First-principles data

Compound  Symmetry  Theory  Remark  Formation energy per atom [eV/atom]
vanadium tungsten molybdenum selenide (VWMoSe$_6$)  P3m1  rVV10  -  -0.57
Pb$_2$Sn$_2$Se$_3$Te  P4mm  DFT-PBEsol  -  -0.42
TiSn$_4$S$_4$Se$_6$  P3m1  r2SCAN+D3(BJ)  -  -0.65
Cd$_2$Zn$_5$S$_5$Se$_2$  R3m  DFT-PBEsol  -  -0.70
InSiS$_3$  P-31m  DFT (LDA)  doubtful: it includes the strain energy of another functional's geometry  -0.68
Ru-Co compound Ru$_3$Co$_5$  Cmmm  mBEEF  doubtful: it includes the strain energy of another functional's geometry  0.15
Ge$_4$Sn$_2$SeTe$_5$  P3m1  DFT-r2SCAN  doubtful: it includes the strain energy of another functional's geometry  -0.11
Fe3SnSe2  P63/mmc  DFT (LDA)  -  0.00
HgGeO3  R-3c, no. 167  r2SCAN+D3(BJ)  doubtful: it includes the strain energy of another functional's geometry  -1.18
copper zinc arsenide (CuZnAs)  P6$_3$mc  RPA@r2SCAN  doubtful: it includes the strain energy of another functional's geometry  -0.12
Ti-Ir-Ru compound Ti$_2$Ir$_3$Ru$_3$  P-3m1  DFT-r2SCAN  -  -0.48
Hg$_3$Zn$_3$S$_2$Se$_4$  Cm  MACE-MPA-0 (machine-learned potential)  -  -0.44
InPS  C2/m  rev-vdW-DF2  -  -0.28
B2 CoFe  Pm-3m  RPA@PBEsol  doubtful: it includes the strain energy of another functional's geometry  -0.12
calcium iridium gallium silicide (Ca$_2$Ir$_4$GaSi$_3$)  P-4m2  AM05  -  -0.84
barium phosphide (BaP)  P-6m2  PET-MAD-S 1.6 (machine-learned potential)  -  -1.20